Simulation summary

Q: What does r2SCAN+rVV10 give for disilver dimolybdate [P-1, #2] (remark: doubtful)?
A: The effective mass of electrons is 2.38 m_e.